Crystal, Symmetry, System, Method, Result, lab value
(11-20)-oriented ordered Sc0.75In0.25N surface, R-3m, 4.8 Å thick film, DFT-PBEsol, E_surf 2.78 J m-2, -
diamond-cubic Ge, Fd-3m, "(111) surface, 16.6 Å film, hydrogen-capped", DFT-HSE06, ionization potential (IP) 4.74 eV, -
(11-20)-oriented wurtzite zinc selenide surface, P63mc, 6.1 Å thick film, PET-OMat-S+D3(BJ) (machine-learned potential), E_surf 0.52 J m-2, "ZnSe (F-43m): surface energy = 0.6 J/m² ((110) face, fracture energy, fracture experiments)"
(0001)-oriented ilmenite-type lithium niobate surface, -, 4.7 Å thick film, r2SCAN+rVV10, CBM depth below vacuum 2.37 eV, LiNbO3 (R3c): electron affinity = 1.5 eV